First-principles data

Task: estimate the r²SCAN+rVV10 result for Ca4RhCuZn2 (space group P-6m2).
Answer: wavelength at the reflectance minimum 460 nm and reflectivity at the dip wavelength 50 %

Task: estimate the r2SCAN result for La5ZnAl4 (space group P4/mmm).
Answer: wavelength at the reflectance minimum 600 nm and reflectivity at the dip wavelength 56 %